formula & symmetry & method & remark & result \\
\hline
Ca5Al2Sb6 & Pbam & r²SCAN + spin-orbit coupling & The undoped crystal's own electrons and holes change the coefficient by 10 μV/K or more up to 10¹⁹ per cm³ at 600 K and up to 10²⁰ at 900 K, and the second set's often at heavier doping and lower temperature too. Those values hang on the gap, and on giving electrons and holes the same relaxation time. r2SCAN usually makes a gap too narrow. HSE06 gives these bands a gap of 0.55 eV & ratio of a-axis electrical conductivity to relaxation time at 300 K without doping 0.00090 ×10¹⁸ per Ω m s; ratio of a-axis electrical conductivity to relaxation time at 600 K without doping 0.050 ×10¹⁸ per Ω m s; ratio of a-axis electrical conductivity to relaxation time at 900 K without doping 0.25 ×10¹⁸ per Ω m s; intrinsic σ/τ along b at 300 K 0.0059 ×10¹⁸ per Ω m s; intrinsic σ/τ along b at 600 K 0.34 ×10¹⁸ per Ω m s; intrinsic σ/τ along b at 900 K 1.4 ×10¹⁸ per Ω m s \\
Li3PrSb2 & P-3m1, No. 164 & hybrid DFT (HSE06) & - & ratio of a-axis electrical conductivity to relaxation time at 300 K without doping 0.32 ×10¹⁸ per Ω m s; ratio of a-axis electrical conductivity to relaxation time at 600 K without doping 1.8 ×10¹⁸ per Ω m s; ratio of a-axis electrical conductivity to relaxation time at 900 K without doping 4.4 ×10¹⁸ per Ω m s; intrinsic c-axis conductivity normalised by the relaxation time τ at 300 K 0.75 ×10¹⁸ per Ω m s; intrinsic c-axis conductivity normalised by the relaxation time τ at 600 K 3.9 ×10¹⁸ per Ω m s; intrinsic c-axis conductivity normalised by the relaxation time τ at 900 K 8.0 ×10¹⁸ per Ω m s \\
Ba2Ca2Sb2S & I4/mmm & r²SCAN + spin-orbit coupling & The undoped crystal's own electrons and holes change the coefficient by 10 μV/K or more up to 10¹⁹ per cm³ at 900 K, and the second set's often at heavier doping and lower temperature too. Those values hang on the gap, and on giving electrons and holes the same relaxation time. r2SCAN usually makes a gap too narrow. HSE06 gives these bands a gap of 0.88 eV & intrinsic conductivity normalised by the relaxation time τ at 600 K 0.0046 ×10¹⁸ per Ω m s; intrinsic conductivity normalised by the relaxation time τ at 900 K 0.079 ×10¹⁸ per Ω m s \\
TlDyTe$_{2}$ & R-3m & hybrid DFT (HSE06) & - & intrinsic conductivity normalised by the relaxation time τ at 600 K 0.00082 ×10¹⁸ per Ω m s; intrinsic conductivity normalised by the relaxation time τ at 900 K 0.030 ×10¹⁸ per Ω m s \\